Calculated properties

KLaO2(10-14) covered by ScAlN2(010) [wurtzite (10-10)] by r2SCAN+rVV10 => work of separation 1.20 J m-2, shortest interatomic distance across the interface 2.14 Å, interface dipole (ID) 1.55 eV
potassium lanthanum sulfide (0001) covered by titanium ditelluride (0001) by r2SCAN+rVV10 (remark: this method failed a lab check: work of separation) => work of separation 0.24 J m-2
antimony trisulfide (100) covered by thorium mononitride (100) by r2SCAN+rVV10 (remark: this method failed a lab check: work of separation) => work of separation 1.82 J m-2
cobalt aluminide (110) bonded to calcium zirconate (001) (orthorhombic perovskite type) by r2SCAN+rVV10 (remark: this method failed a lab check: a work of adhesion's change between two substrates) => work of separation 1.50 J m-2, W_adh (upper limit 2 × metal surface energy) 1.50 J m-2, contact angle 116 deg
dysprosium oxide (110) covered by Nb3Te(110) by r2SCAN+rVV10 (remark: this method failed a lab check: work of separation) => work of separation 2.21 J m-2
Pt(111) on ScN(001) (rock salt structure) by r2SCAN+rVV10 (remark: this method failed its lab check) => work of separation 2.13 J m-2, W_adh (upper limit 2 × metal surface energy) 2.13 J m-2, contact angle 89 deg
P63/mcm Ti5Si3(10-10) on Cmcm CrB(010) by r2SCAN+rVV10 => work of separation 5.32 J m-2, shortest interatomic distance across the interface 2.36 Å, ΔΦ (Ti5Si3 relative to CrB) -0.61 eV
beryllium telluride (110) covered by bismuth telluride (0001) by r2SCAN+rVV10 => work of separation 0.22 J m-2, shortest interatomic distance across the interface 3.78 Å, interface dipole (ID) 0.09 eV
CoSn(10-10) covered by ruthenium aluminide (110) by r2SCAN+rVV10 => work of separation 3.37 J m-2, shortest interatomic distance across the interface 2.25 Å, ΔΦ (RuAl relative to CoSn) 0.48 eV
hexagonal silicon nitride (10-10) covered by bismuth oxyfluoride (001) by r2SCAN+rVV10 => work of separation 1.59 J m-2, shortest interatomic distance across the interface 1.65 Å, interface dipole (ID) -1.72 eV
lanthanum fluorosulfide (001) covered by nickel disilicide (110) by r2SCAN+rVV10 (remark: this method failed a lab check: work of separation) => work of separation 0.49 J m-2
gold(001) bonded to hafnium oxide (110) (polar orthorhombic hafnia structure) by r2SCAN+rVV10 (remark: this method failed a lab check: a work of adhesion's change between two substrates) => work of separation 1.14 J m-2, W_adh (upper limit 2 × metal surface energy) 1.14 J m-2, contact angle 101 deg
silver aluminum sulfide (103) covered by silver gallium sulfide (103), fit 4 by r2SCAN+rVV10 => work of separation 1.69 J m-2, shortest interatomic distance across the interface 2.25 Å, interfacial dipole step Δ_dip -0.67 eV
palladium(111) bonded to tungsten trioxide (−101) (monoclinic tungsten trioxide type) by r2SCAN+rVV10 (remark: this method failed a lab check: a work of adhesion's change between two substrates) => work of separation 0.55 J m-2, W_adh (upper limit 2 × metal surface energy) 0.55 J m-2, contact angle 135 deg
GST(0001) covered by aluminum carbide (0001) by r2SCAN+rVV10 => work of separation 0.39 J m-2, shortest interatomic distance across the interface 3.20 Å, interface dipole (ID) -0.70 eV
zinc germanium phosphide (110) covered by YNiBi(110) by r2SCAN+rVV10 => work of separation 1.69 J m-2, shortest interatomic distance across the interface 2.20 Å, interface dipole (ID) -1.28 eV
xenon difluoride (110) covered by CuBS2(110) by r2SCAN+rVV10 => work of separation 0.21 J m-2, shortest interatomic distance across the interface 2.28 Å, interface dipole (ID) 0.31 eV
R-3m KLuS2(0001) on R3m InSe(0001) by r2SCAN+rVV10 => work of separation 0.24 J m-2, shortest interatomic distance across the interface 3.50 Å, interface dipole (ID) -1.99 eV
iron(II) fluoride (110) covered by magnesium cyanamide (01-12) by r2SCAN+rVV10 => work of separation 0.86 J m-2, shortest interatomic distance across the interface 1.91 Å, interface dipole (ID) -1.02 eV
AgMg(110) bonded to zirconium carbide (001) (rock salt type) by r2SCAN+rVV10 => work of separation 1.72 J m-2, W_adh (upper limit 2 × metal surface energy) 1.72 J m-2, contact angle 54 deg, interfacial spacing d 2.47 Å
germanium selenide (001) covered by zinc pyrovanadate (021) by r2SCAN+rVV10 => work of separation 0.23 J m-2, shortest interatomic distance across the interface 2.08 Å, interface dipole (ID) 0.79 eV
titanium(0001) bonded to yttrium oxyfluoride (0001) (rhombohedral oxyfluoride type) by r2SCAN+rVV10 (remark: this method failed a lab check: a work of adhesion's change between two substrates) => work of separation 1.03 J m-2, W_adh (upper limit 2 × metal surface energy) 1.03 J m-2, contact angle 125 deg
Ti3Se4(11-20) covered by ruthenium dioxide (101) by r2SCAN+rVV10 => work of separation 1.90 J m-2, shortest interatomic distance across the interface 1.80 Å, ΔΦ (RuO2 relative to Ti3Se4) 0.89 eV
hexagonal boron nitride (0001) covered by indium antimonide (110) by r2SCAN+rVV10 => work of separation 0.21 J m-2, shortest interatomic distance across the interface 3.60 Å, interface dipole (ID) 0.21 eV